Calculations on the reaction Si(C2H5)(CH3)2-OSiH3 + HF2⁻ (aqueous Si–O cleavage, cluster model for silylated oxides or low-k films) (3 further explicit waters, etchant at 1 mol/L, associative path) with r²SCAN-D4/SMD//B3LYP-D4 (remark: this method missed its lab check; the change with temperature is unreliable) yield a log10 of the Eyring rate constant per bond (s⁻¹) at 80 °C and 1 M etchant of -1.8.
With LC-ωPBE-D3(BJ)/SMD//B3LYP-D4, we obtain for the aqueous cleavage of the Si-Si bond of SiH2-Si on an edge of a ten-atom cage cut from silicon and capped with H, as on a (100) face (a cluster model of silicon) by HF (3 further explicit waters, etchant at 1 mol/L, associative path) (remark: this method missed its lab check; the change with temperature is unreliable; rough, as its top isn't a saddle) a log10 of the Eyring rate constant per bond (s⁻¹) at 80 °C and 1 M etchant of -4.6.
Calculations on the Si-Si bond of the silicon native-oxide cluster model SiH(OSiH3)2-SiH3 undergoing oxidation by H2O2 plus HCl in aqueous solution (3 further explicit waters, etchant at 1 mol/L, its parts already together, one-step oxidation) with LC-ωPBE-D3(BJ)/SMD//B3LYP-D4 (remark: this method missed its lab check; the change with temperature is unreliable) yield a log10 of the per-bond transition state theory rate in s⁻¹ at 80 °C with 1 M preformed etchant complex of -8.2.
With PBE0-D3(BJ)/SMD//B3LYP-D4, we obtain for the aqueous oxidation of the Si-H bond of SiH(NH2)2-H (a cluster model of hydrogen-rich nitride or polysilazane) by peracetic acid (3 further explicit waters, etchant at 1 mol/L, multistep oxidation) (remark: this method missed its lab check; the change with temperature is unreliable; probably overstates the barrier, as another protonated group would leave first) a log10 of the Eyring rate constant per bond (s⁻¹) at 80 °C and 1 M etchant of 6.6.
Calculations on Si–Si bond scission by OH⁻ in water for the silicon model cluster SiF3–SiH2F (3 further explicit waters, etchant at 1 mol/L, associative path) with PBE0-D3(BJ)/SMD//B3LYP-D4 (remark: this method missed its lab check; the change with temperature is unreliable) yield a log10 of the Eyring rate constant per bond (s⁻¹) at 80 °C and 1 M etchant of 1.1.
With LC-ωPBE-D3(BJ)/SMD//B3LYP-D4, we obtain for the HO2⁻-mediated cleavage of the Si-N bond of the silicon nitride cluster model Si(NH2)2F-N(SiH3)2 in water, the O-O bond of HO2⁻ staying intact (3 further explicit waters, etchant at 1 mol/L, associative path) (remark: this method missed its lab check; the change with temperature is unreliable; probably overstates the barrier, as another protonated group would leave first; ωB97M-V's Si-N barriers are far below those from measured etch rates) a log10 of the Eyring rate constant per bond (s⁻¹) at 80 °C and 1 M etchant of 1.1.
Calculations on HF-induced cleavage of the Si-C bond of SiF3-C6H5 in water (cluster model of an as-deposited or plasma-treated low-k film) (3 further explicit waters, etchant at 1 mol/L, associative path) with PBE0-D3(BJ)/SMD//B3LYP-D4 (remark: this method missed its lab check; the change with temperature is unreliable) yield a log10 of the Eyring rate constant per bond (s⁻¹) at 80 °C and 1 M etchant of -4.9.
With r²SCAN-D4/SMD//B3LYP-D4, we obtain for the wet-etch reaction in which HF in water breaks the Si-Si bond of silicon modeled as a SiF3-SiH2F cluster (3 further explicit waters, etchant at 1 mol/L, associative path) (remark: this method missed its lab check; the change with temperature is unreliable) a log10 of the Eyring rate constant per bond (s⁻¹) at 80 °C and 1 M etchant of -1.4.
Calculations on the aqueous cleavage of the Si-H bond of Si-H at a corner of a ten-atom cage cut from silicon and capped with H, as on a (111) face (a cluster model of silicon) by NH2O⁻ (3 further explicit waters, etchant at 1 mol/L, associative path) with LC-ωPBE-D3(BJ)/SMD//B3LYP-D4 (remark: this method missed its lab check; the change with temperature is unreliable) yield a log10 of the Eyring rate constant per bond (s⁻¹) at 80 °C and 1 M etchant of -5.3.